{"formula": "amorphous Ga-Zn-O with Ga:Zn = 5:1", "case": "O atom (bonded to 3 Ga; 3.87 Å from the defect) at interstitial H (charge +1; as a hydroxyl; nearest metals Ga at 2.3 Å, Ga at 2.4 Å, Ga at 2.6 Å, Zn at 2.6 Å and Ga at 3.1 Å)", "xc": "HSE06 on r2SCAN geometries", "remark": "such values missed their lab check; a learned potential made the glass", "¹⁷O quadrupolar coupling constant C_Q [MHz]": 5.51}
{"formula": "amorphous In-Ga-O with In:Ga = 1:2", "case": "O atom (bonded to 1 In and 2 Ga; 2.99 Å from the defect) at interstitial H (charge -1; as H on metal; nearest metals Ga at 1.5 Å, Ga at 2.8 Å, Ga at 3.0 Å, Ga at 3.3 Å and In at 3.4 Å)", "xc": "HSE06 on r2SCAN geometries", "remark": "such values missed their lab check; a learned potential made the glass; usually not the lowest form at this charge", "¹⁷O quadrupolar coupling constant C_Q [MHz]": 5.90}